At the PET-MAD-S 1.6 (machine-learned potential) level, Al₃In₃N₅Sb in P3m1, #156 shows an elastic constant C11 of 208.3 GPa, an elastic constant C12 of 94.90 GPa, an elastic constant C13 of 26.55 GPa, an elastic constant C33 of 154.5 GPa and an elastic constant C44 of -23.65 GPa. According to PBEsol, SrSnF₆ (strontium tin fluoride) in R3̄m, #166 (remark: doubtful: the cell is unstable against strain in DFT) has an elastic constant C11 of 71.09 GPa, an elastic constant C12 of 69.33 GPa, an elastic constant C13 of 35.03 GPa, an elastic constant C33 of 120.2 GPa and an elastic constant C44 of 12.86 GPa.